{"formula": "monoclinic C4H2N5O6Rb", "sg": "Pc", "xc": "r²SCAN+rVV10", "stiffness matrix element C44 [GPa]": 8.1, "stiffness matrix element C55 [GPa]": 10.5, "stiffness matrix element C66 [GPa]": 20.9, "stiffness matrix element C15 [GPa]": 4.3, "stiffness matrix element C25 [GPa]": 3.4, "stiffness matrix element C35 [GPa]": 8.8}
{"formula": "orthorhombic Rb2NaScSb2", "sg": "Ibam", "xc": "r²SCAN+rVV10", "mean atoms-in-molecules (AIM) charge on Rb [e]": 0.73, "mean atoms-in-molecules (AIM) charge on Na [e]": 0.79, "mean atoms-in-molecules (AIM) charge on Sc [e]": 1.55, "mean atoms-in-molecules (AIM) charge on Sb [e]": -1.90}
{"formula": "monoclinic La3Pd2Zn4", "sg": "C2/m", "xc": "DFT (r2SCAN)", "stiffness matrix element C11 [GPa]": 78.1, "stiffness matrix element C12 [GPa]": 66.3, "stiffness matrix element C13 [GPa]": 53.7, "stiffness matrix element C22 [GPa]": 108, "stiffness matrix element C23 [GPa]": 64.2, "stiffness matrix element C33 [GPa]": 86.1}
{"formula": "orthorhombic Cd2SnAs4", "sg": "Pnma", "xc": "r²SCAN+rVV10", "cell volume per atom [Å3/atom]": 25.8}